PBEsol+DMFT at 600 K with a fixed double counting, paramagnetic run on Sr2Ni8P (space group Amm2) finished: gap in the paramagnetic DMFT spectral function = 0.0 eV, mass enhancement m*/m from DFT+DMFT = 1.99, γ_DMFT per f.u. = 56.7 mJ/(mol K²), largest single-axis instantaneous local moment from dynamical mean-field theory = 1.00 Bohr magnetons, largest persistent on-site moment along one axis in the paramagnetic DMFT solution = 0.33 Bohr magnetons